Simulation summary

In the lab, CuInS2 (I-42d) shows a bulk modulus of 71.1 GPa (chalcopyrite).
Task: estimate the DFT-PBEsol result for roquesite (CuInS2).
Answer: bulk elastic modulus 76 GPa

Task: estimate the PET-MAD-S 1.6 (machine-learned potential) result for trigonal AgCu2Al in P-3m1, trigonal.
Answer: bulk elastic modulus 113 GPa

When CsF (Fm-3m) is measured, the bulk modulus is 23.5 GPa (rock-salt).
Q: What does DFT (LDA) give for rock-salt CsF in Fm-3m?
A: The bulk elastic modulus is 34 GPa.

Task: estimate the DFT-PBEsol result for half-Heusler TiNiGe in F-43m, cubic.
Answer: bulk elastic modulus 160 GPa

Experimentally, InSb (F-43m) has a bulk modulus of 46.6 GPa (293 K).
Q: What does PET-OMAD-S (machine-learned potential) give for wurtzite InSb in P63mc (started as Cmc21)?
A: The bulk elastic modulus is 46 GPa.

Task: estimate the DFT-PBEsol result for rhombohedral ScAlN2 in R3m, rhombohedral (uniaxial strain ε = +1.6% along [1-100]).
Answer: bulk elastic modulus 162 GPa

Task: estimate the DFT-PBEsol result for trigonal AgCuAl in P3m1, trigonal.
Answer: bulk elastic modulus 120 GPa

Q: What does DFT-PBEsol give for tetragonal Zn2STe in P-4m2, tetragonal ((001) biaxial strain, ε = -1.5%)?
A: The bulk elastic modulus is 66 GPa.